First-principles data

gaseous Rh(CH3CH2O)F5
functional: PBE0-D3(BJ)//ωB97X-D3(BJ)
remark: spin-contaminated; a ground state's spin is unsure; a species has a lower, rearranged form
energy of the quartet relative to the doublet: -3.9 kJ/mol